Task: estimate the MACE-MPA-0 (machine-learned potential) result for vanadium nitride (V4N) (Pm-3m, No. 221) ((110)-plane biaxial strain: -1%).
Answer: E_strain 1.185 meV/atom and average of the two in-plane principal stresses (tension taken as positive) -1.584 GPa